1. Cu at the Σ9 (114)[1-10] symmetric tilt grain boundary in bcc W, substituting for W 2.0 Å from the boundary plane, one solute atom per 0.85 nm²: r2SCAN (remark: this method missed its lab check) dopant or impurity segregation energy, bulk W substitutional site as zero (negative if trapped) -0.53 eV